DFT results

Q: What does PBE0-D3(BJ)/SMD//B3LYP-D4 give for the aqueous cleavage of the Si-O bond of Si(OH)2F-OSi(OH)3 (a cluster model of SiO2) by water (helped by H2SO4) (3 further explicit waters, etchant at 1 mol/L, its parts already together, associative path) (remark: this method missed its lab check)?
A: The free energy of the pre-reaction complex with respect to the isolated reactants at 25 °C is -2.8 kJ mol⁻¹, the Gibbs free energy change at 25 °C from the separated reactants to transition state 1 (Si-O bond-forming step) is 53.2 kJ mol⁻¹, the Gibbs free energy at 25 °C of adduct intermediate Int1 referenced to the infinitely separated reactants is 40.8 kJ mol⁻¹, the G_rel of the 2nd TS (H transfer, 25 °C, reference: reactants at infinite separation) is 56.4 kJ mol⁻¹, the Gibbs free energy of the second intermediate (adduct) relative to the separated reactants at 25 °C is 48.3 kJ mol⁻¹ and the ΔG‡ for H transfer via TS3 measured from the separated reactants at 25 °C is 53.0 kJ mol⁻¹.

Q: What does PBE0-D3(BJ)/SMD//B3LYP-D4 give for Y-O bond breaking by HF2⁻(aq) in Y2O3 modeled as an YCl2(H2O)-OY(OH)2(H2O) cluster (1 M etchant, 3 more waters treated explicitly, bond from the metal to the incoming group forms first) (remark: this method missed its lab check; includes the metal's uptake of water; the metal may hold too few waters; forms with a further bridge, which can be much lower, were left out)?
A: The free energy of the pre-reaction complex with respect to the isolated reactants at 25 °C is -89.0 kJ mol⁻¹, the Gibbs free energy change at 25 °C from the separated reactants to transition state 1 (Y-F bond-forming step) is -69.6 kJ mol⁻¹, the Gibbs free energy of the first intermediate (bond intact, new non-water ligand on the metal) relative to the separated reactants at 25 °C is -116.1 kJ mol⁻¹, the G_rel(TS2) at 25 °C (Y–F bond making, isolated reactants = 0) is -83.1 kJ mol⁻¹, the second-intermediate free energy referenced to the free reactants (bond not yet broken, entering group other than water bonded to the metal, 25 °C) is -140.0 kJ mol⁻¹ and the ΔG‡ of TS3 (step with 2 H transfers) with respect to the separated reactants at 25 °C is -114.1 kJ mol⁻¹.

Q: What does LC-ωPBE-D3(BJ)/SMD//B3LYP-D4 give for the aqueous cleavage of the Si-Cl bond of Si(OSiH3)(OH)2-Cl (a cluster model of SiO2 with leftover Cl) by F⁻ (3 additional explicit water molecules, 1 M etchant, associative mechanism) (remark: this method missed its lab check)?
A: The free energy of the pre-reaction complex with respect to the isolated reactants at 25 °C is 12.4 kJ mol⁻¹, the Gibbs free energy change at 25 °C from the separated reactants to transition state 1 (Si-F bond-forming step) is 35.1 kJ mol⁻¹, the free energy ΔG of the reaction intermediate referenced to infinitely separated reactants (adduct, 25 °C) is 4.5 kJ mol⁻¹, the ΔG‡(TS2) with respect to the separated reactants for Si–Cl bond scission at 25 °C is 7.2 kJ mol⁻¹ and the Gibbs free energy change from the separated reactants to the product complex at 25 °C is -53.5 kJ mol⁻¹.

Task: estimate the ωB97M-V/C-PCM//B3LYP-D4 result for the rupture of the Si–N bond of Si(OH)3-NHSiH3 (a molecular model of silicon nitride) by a water molecule aided by the H2PO4⁻ anion under aqueous conditions (3 additional explicit water molecules, 1 M etchant, associative mechanism) (remark: this method missed its lab check).
Answer: free energy of the pre-reaction complex with respect to the isolated reactants at 25 °C 0.3 kJ mol⁻¹, Gibbs free energy change at 25 °C from the separated reactants to transition state 1 (Si-O bond-forming step) 55.5 kJ mol⁻¹, Gibbs free energy at 25 °C of adduct intermediate Int1 referenced to the infinitely separated reactants 44.8 kJ mol⁻¹, Gibbs free energy of the second intermediate (adduct) relative to the separated reactants at 25 °C 23.6 kJ mol⁻¹, Gibbs free energy of TS3 (Si-N bond cleavage) relative to the separated reactants at 25 °C 28.3 kJ mol⁻¹ and Gibbs free energy change from the separated reactants to the product complex at 25 °C -20.4 kJ mol⁻¹

Q: What does LC-ωPBE-D3(BJ)/SMD//B3LYP-D4 give for the aqueous oxidation of the Si-Si bond of SiH3-SiH3 (a cluster model of silicon) by HO2⁻ (3 additional explicit water molecules, 1 M etchant, stepwise oxidation) (remark: this method missed its lab check)?
A: The free energy of the pre-reaction complex with respect to the isolated reactants at 25 °C is 30.4 kJ mol⁻¹, the Gibbs free energy change at 25 °C from the separated reactants to transition state 1 (Si-O bond-forming step) is 36.7 kJ mol⁻¹, the ΔG(INT) vs. separated reactants (bond intact, 25 °C) is 26.1 kJ mol⁻¹, the TS2 free energy at 25 °C referenced to infinitely separated reactants (Si-O bond making, Si-Si and O-O bond breaking) is 73.3 kJ mol⁻¹ and the Gibbs free energy change from the separated reactants to the product complex at 25 °C is -495.4 kJ mol⁻¹.

Q: What does ωB97M-V/SMD//B3LYP-D4 give for the aqueous cleavage of the Si-O bond of Si(OH)3-OPO(OH)2 (a cluster model of phosphosilicate glass) by F⁻ (3 additional explicit water molecules, 1 M etchant, associative mechanism) (remark: this method missed its lab check)?
A: The free energy of the pre-reaction complex with respect to the isolated reactants at 25 °C is -30.7 kJ mol⁻¹, the G(TS1) − G(separated reactants) for Si–F bond formation with H transfer at 25 °C is -2.2 kJ mol⁻¹, the free energy ΔG of the reaction intermediate referenced to infinitely separated reactants (adduct, 25 °C) is -37.2 kJ mol⁻¹, the ΔG‡(TS2) with respect to the separated reactants for Si–O bond scission at 25 °C is -29.7 kJ mol⁻¹ and the Gibbs free energy change from the separated reactants to the product complex at 25 °C is -44.4 kJ mol⁻¹.

Task: estimate the PBE0-D3(BJ)/SMD//B3LYP-D4 result for H3O⁺-assisted Si–O scission of Si(NH2)(OH)2-OSiH3 (SiON cluster model) by HF in water (3 additional explicit water molecules, 1 M preassociated etchant, associative pathway) (remark: this method missed its lab check).
Answer: free energy of the pre-reaction complex with respect to the isolated reactants at 25 °C -26.7 kJ mol⁻¹, Gibbs free energy change at 25 °C from the separated reactants to transition state 1 (Si-F bond-forming step) -1.8 kJ mol⁻¹, free energy ΔG of the reaction intermediate referenced to infinitely separated reactants (adduct, 25 °C) -53.7 kJ mol⁻¹, Gibbs free energy of TS2 (Si–O bond cleavage with H transfer) relative to the separated reactants at 25 °C -3.2 kJ mol⁻¹ and Gibbs free energy change from the separated reactants to the product complex at 25 °C -31.6 kJ mol⁻¹

Task: estimate the ωB97M-V/C-PCM//B3LYP-D4 result for the oxidation of the Si–C bond in Si(OH)3-CH3 (a cluster model of a low-k organosilicate dielectric) by aqueous H2SO5 (3 additional explicit water molecules, 1 M preassociated etchant, stepwise oxidation) (remark: this method missed its lab check).
Answer: free energy of the pre-reaction complex with respect to the isolated reactants at 25 °C 10.3 kJ mol⁻¹, ΔG‡(TS1) relative to separated reactants (Si–O formation + 2 H transfers, 25 °C) 70.3 kJ mol⁻¹, free energy ΔG of the reaction intermediate referenced to infinitely separated reactants (adduct, 25 °C) 61.9 kJ mol⁻¹ and Gibbs free energy change from the separated reactants to the product complex at 25 °C -336.7 kJ mol⁻¹